DFT results

DFT-r2SCAN predicts that a Ga atom (with a share of the trapped electrons; neighbours O at 1.83, 1.90 and 1.91 Å; nearest metal Ga at 2.48 Å; 1.43 Å from the defect) at an O vacancy (charge 0; the missing O was bonded to 3 Ga; nearest metals Ga at 1.4 Å, Ga at 1.7 Å, Ga at 2.4 Å, Zn at 3.4 Å and Zn at 3.7 Å) in amorphous ternary oxide containing gallium and zinc in a mole ratio of 1 to 2 (remark: such values missed their lab check; a learned potential made the glass; includes a lasting rearrangement of the glass) has a ⁷¹Ga quadrupole coupling constant (C_Q) of -25.1 MHz and a quadrupolar asymmetry parameter ηQ of 0.58.
DD-PBE0 on HSE06 geometries gives a technetium atom occupying a zirconium lattice site in monoclinic ZrO2 in P21/c, no. 14 (charge 0, spin 3/2, about C1 symmetry, nucleus: Zr with 7 O at 2.05 to 2.26 Å, 3.19 Å from the atom with the most spin) (remark: hardly checked against measurements for such a metal; the isotropic part lacks core polarization) a ⁹¹Zr anisotropic hyperfine coupling constant b (A∥ = a + 2b) of -0.61 MHz.
PBE0-D3(BJ)/SMD//B3LYP-D4 gives the breaking of the Sc-O bond in a cluster model of Sc2O3, ScCl2(H2O)-OSc(OH)2(H2O), on reaction with H3PO4 in the aqueous phase (3 further explicit waters, etchant at 1 mol/L, a path on which the metal first binds the new group) (remark: this method missed its lab check; in ωB97M-V/SMD it lies below a neighboring minimum, so is no barrier from that side; includes the metal's uptake of water; the metal may hold too few waters; forms with a further bridge, which can be much lower, were left out) a TS2 free energy referenced to the free reactants (H-transfer step, T = 25 °C) of -114.9 kJ/mol.
DFT-r2SCAN gives a hydrogen interstitial defect in cuprite (Cu2O) (charge 0, D2d symmetry, atom: the defect's H, with 4 Cu as neighbours) a single-atom spring constant k_max along the stiffest direction with all other atoms clamped of 4.52 eV/Å², a second-largest eigenvalue of the single-atom Hessian (all other atoms frozen) of 1.57 eV/Å², a smallest eigenvalue of the on-site force-constant matrix with all other atoms held fixed of 1.53 eV/Å² and a harmonic ZPE(H) − ZPE(D) of 43 meV.
r2SCAN on r2SCAN+rVV10 geometries predicts that a C atom (bonded to H and 2 C; one of 5 alike) of intact adsorbed phenol on bare NiAl(110) surface (coverage 1.08 per nm²) has a ground-state partial charge on C from Bader analysis of -0.08 e, a final-state Bader charge of C, including the core-hole charge of -1.25 e, a ΔN_Bader of the adsorbate (core-hole state minus ground state, overestimates charge transfer) of 0.65 and a spread of the C 1s initial-state shifts across like atoms (highest minus lowest) of 0.25 eV.
RPBE on r2SCAN geometries gives chromium diffusing by the vacancy mechanism in titanium silicide Ti5Si3 in P63/mcm, no. 193 (on Ti's site, paired with a vacancy of Ti) (remark: not checked against measurements) an impurity–vacancy binding energy (positive if attractive) of 0.03 eV.
harmonic transition-state theory on optB88-vdW//rev-vdW-DF2 gives the reaction Ru(C2H5)Cp(CO)2* → Ru(CH3CH)Cp(CO)2* + H* on Ru(10-15) precovered with 11.8 H per nm² (1.69 nm² cell) (remark: the same calculation in rev-vdW-DF2 missed its lab check on clean surfaces' barriers; may be too fast, as any rise to the separated fragments isn't counted) a 200 °C forward rate constant, log10(k/s⁻¹) of 11.8, a 300 °C forward rate constant, log10(k/s⁻¹) of 12.0, a 400 °C forward rate constant, log10(k/s⁻¹) of 12.1 and a decadic logarithm of the reactive sticking coefficient at 300 °C in the absence of blocking by the layer of 0.0.
r2SCAN on r2SCAN+rVV10 geometries gives a surface O atom (bonded to H, and to In of the adsorbate; accepting 2 H bonds from O, donating an H bond to O; 1.3 Å above the adsorbate-free surface's top heavy atom) beside reacted InMe3 (split into C2H7InO (with OH from the slab, with no bond to the surface) and CH3 (on Si)) on OH/Si(111) (1 ML, atop) (coverage 0.87 per nm²) (remark: an idealized termination; other products may be lower) a ground-state partial charge on O from Bader analysis of -1.30 e and a final-state Bader charge of O, including the core-hole charge of -0.81 e.
harmonic transition-state theory on r2SCAN+rVV10//rev-vdW-DF2 gives the reaction H2* → 2 H* on Rh(211) precovered with 2.2 (MeCp) per nm² (1.78 nm² cell) (remark: the same calculation in rev-vdW-DF2 missed its lab check on clean surfaces' barriers; no saddle, as the path falls straight to the products; the slab's lower magnetic state isn't used) a log10 of the reverse rate constant in s⁻¹ at 300 °C, per site at unit coverages of 7.4.
B3LYP-D4/C-PCM gives the aqueous cleavage of the Si-O bond of Si(OH)-O at a corner of the cube Si8O12, whose other corners bear H (a cluster model of SiO2) by water (helped by H3PO4) (3 further explicit waters, etchant at 1 mol/L, associative path) (remark: this method missed its lab check) a Gibbs free energy increase at 25 °C between the two points that define the ωB97M-V barrier of 88.4 kJ/mol.
DFT-r2SCAN predicts that F-doped amorphous Ga-Zn-O (one F_O, Ga:Zn = 1:1) (at an O site originally bonded to Ga at 1.86 Å, Ga at 1.87 Å, Zn at 1.93 Å) (remark: a learned potential made the glass; not checked against measurements; one site in one model) has a Fermi level, counted upwards from the conduction band minimum, at which the ion takes two electrons and parts into a neutral O vacancy and a distant ion (charge +1) of -0.02 eV.
RPBE on r2SCAN geometries predicts that a potassium atom occupying a silicon lattice site in ruthenium silicide RuSi in Pm-3m, no. 221 (rich limits set by the pure elements or spontaneous vacancies, ignoring other compounds) (remark: not checked against measurements; may not be converged with the cell's size) has a defect formation energy of dissolved K, Ru-rich chemical potentials, bulk K reference of 4.58 eV and a defect formation energy of dissolved K, Si-rich chemical potentials, bulk K reference of 5.05 eV.
DFT-r2SCAN predicts that O at the Σ5 symmetric tilt grain boundary on the (210) plane with [001] tilt axis in fcc Au (one solute atom per 0.76 nm²) (remark: not checked against measurements) has a segregation energy of the interstitial solute to the free surface, referenced to an interstitial site in bulk Au, most favourable site on either fracture surface (negative favours segregation) of -1.34 eV.
rev-vdW-DF2 predicts that the reaction Al(dmap)Cl2* → Al(dmap)Cl* + Cl* on Al/Cu-terminated η2-CuAl(001) (axes b < c < a) (dmap: 1-dimethylamino-2-propoxide) (remark: this method puts whole depositions too far uphill) has a ΔEr (each adsorbed species calculated separately) of -0.17 eV.
DFT-r2SCAN gives interstitial Ni at the Si core of the Frank partial of vacancy type in SiC in P63mc, no. 186 (4H polytype, Burgers vector 1/4[0001], line along ⟨11-20⟩, fault plane (0001), lowest core structure found, one defect per 12.3 Å of line) (remark: not checked against measurements) a charge transition level ε(+2/+1) at the dislocation core, relative to the bulk VBM of 0.73 eV, a charge transition level ε(+1/0) at the dislocation core, relative to the bulk VBM of 1.28 eV and a charge transition level ε(+1/0) in the bulk, relative to the VBM of 0.23 eV.
rev-vdW-DF2 predicts that the band of the S-H stretch of weakly hydrogen-bonded SH bonded to three Zn (2 modes per cell) on zincblende ZnS(110) surface with one H2S adsorbed per surface Zn atom and 1/3 of the molecules dissociated to SH + H (1.2 nm² cell) has a mean internuclear distance r of the bonds taking part in the stretch of 1.365 Å.